* tetragonal ZnSiN2 (I-42d), at 15 GPa: r²SCAN (remark: without LO-TO splitting) highest zone-center phonon 963 cm⁻¹
* monoclinic PtNb (P2/m): AM05 volume 15.9 Å³ per atom
* beta-ZrSi: r²SCAN density of states within about 0.2 eV of the Fermi level 0.269 states/eV per atom
* Co2AlSi2 (P-3m1): r²SCAN volume 12.0 Å³ per atom
* tetragonal In4CuNi (I422): r²SCAN density 8.544 g/cm³, mean distance to the nearest neighbour 2.734 Å, lattice constant a 6.519 Å, lattice constant c 5.319 Å, mean distance from the Ni site to its 10 nearest neighbours 2.749 Å
* hexagonal NaBrCl2 (P63/mmc): r²SCAN static dielectric constant 8.3
* monoclinic Sn3Ca4As5 (Cm): r²SCAN mean distance from Sn to its 12 nearest neighbours 3.356 Å, mean distance from As to its 12 nearest neighbours 3.350 Å
* LN-type SnZnO3, +3% biaxial strain in the (11-20) plane, other dimensions held: r²SCAN mean distance to the nearest neighbour 2.028 Å, shortest distance from Sn to its first shell of neighbours 2.066 Å, longest distance from Sn to its first shell of neighbours 2.148 Å
* Zr4C2AsSe (P-6m2): r²SCAN density 6.831 g/cm³, mean distance to the nearest neighbour 2.458 Å, lattice constant a 3.480 Å, lattice constant c 12.58 Å, mean distance from the Zr site to its 3 nearest neighbours 2.357 Å
* cubic AgPtMg2 (Fm-3m): r²SCAN bulk modulus 101 GPa
* Ag2ZnSiS4 (Pc), -1% uniaxial strain along [001]: MACE-MPA-0 (machine-learned potential) volume 21.4 Å³ per atom
* tetragonal Zn2Ni5FeC2 (I4/mmm): r²SCAN density 8.093 g/cm³, mean distance to the nearest neighbour 2.007 Å, lattice constant a 5.306 Å, lattice constant c 7.347 Å, mean distance from Fe to its 2 nearest neighbours 1.819 Å, mean distance from Ni to its 2 nearest neighbours 1.872 Å
* trigonal LuKSe2 (P-3m1), +2% biaxial strain in the (10-10) plane, other dimensions held: r²SCAN computed band gap 2.45 eV
* orthorhombic In2Al2NAsSb2 (Fmm2): GGA-PBEsol density of states within about 0.2 eV of the Fermi level 0.112 states/eV per atom, shear modulus (Hill average) 25.04 GPa, Young's modulus (Hill average) 66.65 GPa, Poisson's ratio (Hill average) 0.331, longitudinal speed of sound in a polycrystal 4.324 km/s, transverse speed of sound in a polycrystal 2.175 km/s
* hexagonal RuYP (P-62m): r²SCAN volume 17.0 Å³ per atom
* Cd2Fe3Si (R-3m), +2.4% biaxial strain in the (0001) plane, other dimensions held: HSE (remark: doubtful) energy relative to the unstrained cell 13.01 meV/atom